First-principles data

[HSE06 on r2SCAN geometries] amorphous phase of InGaZnO4 (3 K/ps quench), Zn atom (bonded to 4 O; 2.75 Å from the defect) at interstitial H (charge +1; as a hydroxyl; nearest metals Ga at 2.5 Å, Zn at 2.7 Å, Zn at 2.7 Å, In at 2.8 Å and Zn at 2.8 Å) (remark: such values missed their lab check; a learned potential made the glass): nuclear quadrupole coupling constant C_Q of ⁶⁷Zn = -19.4 MHz